Simulation summary

Formula, Space group, Case, Theory, Result
MoIrPt, I4mm, -, r²SCAN, "resistivity times mean free path, ρλ (in the basal plane) 5.475 10⁻¹⁶ Ω m²; resistivity times mean free path, ρλ (along c) 22.68 10⁻¹⁶ Ω m²"
NbNi4, I4/m, -, GGA-PBEsol, "resistivity times mean free path, ρλ (in the basal plane) 12.23 10⁻¹⁶ Ω m²; resistivity times mean free path, ρλ (along c) 11.89 10⁻¹⁶ Ω m²; Poisson's ratio (Hill average) 0.342; longitudinal speed of sound in a polycrystal 6.027 km/s; transverse speed of sound in a polycrystal 2.953 km/s; elastic Debye temperature 435.9 K"
LaScCu2, P4/mmm, -, r²SCAN, "resistivity times mean free path, ρλ (in the basal plane) 9.713 10⁻¹⁶ Ω m²; resistivity times mean free path, ρλ (along c) 13.38 10⁻¹⁶ Ω m²"
Pt3Zn, P4/mmm, -, GGA-PBEsol, "resistivity times mean free path, ρλ (in the basal plane) 5.823 10⁻¹⁶ Ω m²; resistivity times mean free path, ρλ (along c) 13.06 10⁻¹⁶ Ω m²"
CaRuSi2, P4/mmm, -, r²SCAN, "resistivity times mean free path, ρλ (in the basal plane) 15.02 10⁻¹⁶ Ω m²; resistivity times mean free path, ρλ (along c) 16.74 10⁻¹⁶ Ω m²"
CaLaPd, I4mm, -, r²SCAN, "resistivity times mean free path, ρλ (in the basal plane) 16.21 10⁻¹⁶ Ω m²; resistivity times mean free path, ρλ (along c) 17.98 10⁻¹⁶ Ω m²"
BaRhSi2, R-3m, -, SOGGA11, "resistivity times mean free path, ρλ (in the basal plane) 11.12 10⁻¹⁶ Ω m²; resistivity times mean free path, ρλ (along c) 26.01 10⁻¹⁶ Ω m²"
BaCu2Al3, P6/mmm, -, GGA-PBEsol, "resistivity times mean free path, ρλ (in the basal plane) 15.62 10⁻¹⁶ Ω m²; resistivity times mean free path, ρλ (along c) 13.63 10⁻¹⁶ Ω m²; Poisson's ratio (Hill average) 0.257; longitudinal speed of sound in a polycrystal 5.145 km/s; transverse speed of sound in a polycrystal 2.942 km/s; elastic Debye temperature 366.6 K"
ZrTiPdIn, P4mm, -, GGA-PBEsol, "resistivity times mean free path, ρλ (in the basal plane) 10.36 10⁻¹⁶ Ω m²; resistivity times mean free path, ρλ (along c) 14.46 10⁻¹⁶ Ω m²; Poisson's ratio (Hill average) 0.336; longitudinal speed of sound in a polycrystal 4.708 km/s; transverse speed of sound in a polycrystal 2.343 km/s; elastic Debye temperature 298.1 K"
Ru2CuAl3, P3m1, -, GGA-PBEsol, "resistivity times mean free path, ρλ (in the basal plane) 11.63 10⁻¹⁶ Ω m²; Poisson's ratio (Hill average) 0.278; longitudinal speed of sound in a polycrystal 6.337 km/s; transverse speed of sound in a polycrystal 3.515 km/s; elastic Debye temperature 485.4 K"
HfZnAl2, I4/mmm, -, BEEF-vdW, "resistivity times mean free path, ρλ (in the basal plane) 10.06 10⁻¹⁶ Ω m²; resistivity times mean free path, ρλ (along c) 9.815 10⁻¹⁶ Ω m²"
BaLiCuSi, R3m, cell parameters taken from BaPdCuSi, r²SCAN, "resistivity times mean free path, ρλ (in the basal plane) 19.05 10⁻¹⁶ Ω m²; resistivity times mean free path, ρλ (along c) 43.45 10⁻¹⁶ Ω m²"
In, I4/mmm, -2% [001] uniaxial strain, BLYP, "resistivity times mean free path, ρλ (in the basal plane) 8.790 10⁻¹⁶ Ω m²; resistivity times mean free path, ρλ (along c) 8.674 10⁻¹⁶ Ω m²"
RhPdZnAl, P4mm, -, GGA-PBEsol, "resistivity times mean free path, ρλ (in the basal plane) 11.79 10⁻¹⁶ Ω m²; resistivity times mean free path, ρλ (along c) 20.94 10⁻¹⁶ Ω m²; Poisson's ratio (Hill average) 0.340; longitudinal speed of sound in a polycrystal 5.446 km/s; transverse speed of sound in a polycrystal 2.682 km/s; elastic Debye temperature 377.0 K"
Hf2Nb2Cu, I4/mmm, -, GGA-PBEsol, "resistivity times mean free path, ρλ (in the basal plane) 7.349 10⁻¹⁶ Ω m²; resistivity times mean free path, ρλ (along c) 18.73 10⁻¹⁶ Ω m²; Poisson's ratio (Hill average) 0.337; longitudinal speed of sound in a polycrystal 4.351 km/s; transverse speed of sound in a polycrystal 2.156 km/s; elastic Debye temperature 276.0 K"
Ta2TiMo3, P4/mmm, -, GGA-PBEsol, "resistivity times mean free path, ρλ (in the basal plane) 5.343 10⁻¹⁶ Ω m²; resistivity times mean free path, ρλ (along c) 6.071 10⁻¹⁶ Ω m²; Poisson's ratio (Hill average) 0.384; longitudinal speed of sound in a polycrystal 4.967 km/s; transverse speed of sound in a polycrystal 2.158 km/s; elastic Debye temperature 287.9 K"